Crystal & Case & Functional & Remark & Migration barrier along the easiest direction, referenced to bulk [eV] & Migration barrier in the easiest direction minus the bulk's, plus the segregation energy [eV] \\
\hline
diffusion of the Co vacancy along the coincidence interface of B20 CoSi(001) with two sheets of graphene & matched at 4:15 surface cells, rotated by 15°, graphene strained by 0.8% and -3% & r2SCAN+rVV10 & the same calculation in r2SCAN missed its lab check; an idealized interface; the host has moments that may be an artifact; not relaxed in its magnetic state; the saddle's electronic state is unsure; r2SCAN probably overstates its magnetism; the interface was relaxed in a higher electronic state & -1.58 & -1.95 \\
diffusion of the Si self-interstitial along the coincidence interface of B20 CoSi(001) with Ti(0001) & 6:15 surface cells in registry, relative rotation 0°, titanium strained by 3.4% and -0.5% & RPBE & the same calculation in r2SCAN missed its lab check; an idealized interface; metastable, as the host can rebuild around the defect; not relaxed in its magnetic state; may depend on the cell's width; the defect's lowest form includes an antisite, and might come apart; the interface was relaxed in a higher electronic state & 1.77 & -3.46 \\
diffusion of the pair of substitutional Cl and a vacancy on N sites along the (11-22) twin boundary in WC-type TaN & - & RPBE & not checked against measurements; not relaxed in its magnetic state & -0.68 & -5.54 \\
diffusion of the interstitial C along the coincidence interface of Si-terminated CoSi2(111) with Si-terminated 3C-SiC(111) & matched at 9:13 surface cells, rotated by 13.9°, SiC strained by 1.5% and 1.5% & PBEsol & the same calculation in r2SCAN missed its lab check; an idealized interface; the defect's lowest form includes an antisite, and might come apart; some host atoms leave their sites in the lowest form & 1.31 & -0.37 \\